Crystal & Symmetry & Case & Functional & Remark & Result \\
\hline
monoclinic holmium nickelate & - & - & r²SCAN+U & - & bulk modulus 198 GPa \\
TaZn2Ga & P4/mmm & - & r²SCAN, from the optical spectrum & - & plasma energy of the free electrons 5.37 eV \\
WHfBaKO₆ & #216 & (100) slab & r²SCAN+rVV10 & - & surface energy 1.37 J/m2 \\
Be₂GeSiN₄ & #20 & - & DFT (r2SCAN) & - & bulk modulus 211 GPa \\
IrTaB₂ & #187 & (112̄1) slab & DFT (PBEsol) & - & surface energy 2.16 J/m2 \\
Pd₃Mg₃Li₃Si₂P & #44 & - & DFT (r2SCAN) & - & width of the hyperbolic range of photon energy 0.00 eV; chroma C* 13; lightness L* 59; redness a* 0.00; yellowness b* -13; least plasma energy over polarisations 3.78 eV \\
ordered W₀.₅Mo₀.₅Te₂ & #187 & - & hybrid DFT (HSE06) & - & calculated least direct gap 1.27 eV \\
LiCa3AlO2N2 & R3m & temperature: 300, grain: 20 & Boltzmann equation in PET-MAD, on a structure that the potential relaxed and DFT didn't & - & mean lattice thermal conductivity in grains of 20 nm at 300 K by the Boltzmann equation in a learned potential 5.57 W/(m K) \\
Na6Ni3Si34 & R-3m & no spin & hybrid DFT (HSE06) & - & formation energy -0.05 eV/atom \\
CaSb₂S₄ & #62 & - & r²SCAN+rVV10 & - & bulk modulus 31 GPa \\
AlLaN₂ & #33 & - & DFT (r2SCAN) & without LO-TO splitting & highest zone-center phonon frequency 772 cm-1 \\
Ga₃CuAs₂Se₂ & #115 & - & DFT (r2SCAN) & - & bulk modulus 71 GPa \\
NiMgPr₂O₆ & #159 & - & DFT (r2SCAN) & - & density 6.54 g/cm³; energy above competing phases 53 meV/atom \\
KCuO₂ (potassium cuprate(III)) & #47 & - & hybrid DFT (HSE06) & - & net magnetic moment 0.00 μB/atom \\
SbNOF₆ & #1 & - & r²SCAN+rVV10 & - & formation energy -1.92 eV/atom \\
SnPdTm & #62 & (201) slab & DFT (r2SCAN) & - & surface energy 1.25 J/m2 \\